Calculated properties

| Formula | Symmetry | System | Theory | Remark | Result |
|---|---|---|---|---|---|
| wurtzite GaN | P63mc | Ge on N's site, net spin 2 μB at charge +3 and 3 μB at charge +2 | r2SCAN + one-dimensional multiphonon theory with HSE06 coupling | one charge is never the lowest (negative U); the same atoms are lower as another defect; the spin is unsure; a lower electronic state was found; one vibration describes it poorly; one charge would lose its carrier to a band; from an extrapolated curve; other routes probably dominate; depends on where the coupling is taken; such values missed their lab check badly, and real capture can be far faster | σ_n(T = 300 K) for direct multiphonon capture of an electron at a defect of charge +3 1.8e-14 cm² |
| 4H-SiC | P63mc | S on C's site, on the hexagonal site of C, net spin 0 μB at charge +2 and 1 μB at charge +1 | HSE06 + one-dimensional multiphonon theory | from an extrapolated curve; near or past the s-wave limit, so it only shows fast capture; such values missed their lab check badly, and real capture can be far faster | σ_n(T = 300 K) for direct multiphonon capture of an electron at a defect of charge +2 5.3e-13 cm²; σ_n(T = 150 K) for direct multiphonon capture of an electron at a defect of charge +2 1e-12 cm²; σ_n(T = 450 K) for direct multiphonon capture of an electron at a defect of charge +2 3.8e-13 cm²; electron capture coefficient C_n at 300 K by direct multiphonon capture, initial charge state +2 1e-05 cm³/s; E_σ for electron capture near 300 K, initial charge state q = +2 -0.02 eV |
| low quartz (silica) | - | copper at an interstitial site, spin state with total moment 0 μB for defect charge +1 and 1 μB for defect charge 0 | DD-r2SCAN + one-dimensional multiphonon theory with HSE06 coupling | one charge is never the lowest (negative U); one vibration describes it poorly; from an extrapolated curve; near or past the s-wave limit, so it only shows fast capture; such values missed their lab check badly, and real capture can be far faster | σ_n(T = 300 K) for direct multiphonon capture of an electron at a defect of charge +1 1e-11 cm² |
| diamond cubic Si | Fd-3m | Au on Si's site next to Sb on Si's site, net spin 1 μB at charge +1 and 2 μB at charge 0 | r2SCAN + one-dimensional multiphonon theory with HSE06 coupling | the spin is unsure; the carrier changes its orbital on the way; from an extrapolated curve; other routes probably dominate; such values missed their lab check badly, and real capture can be far faster | σ_n(T = 300 K) for direct multiphonon capture of an electron at a defect of charge +1 2.3e-24 cm² |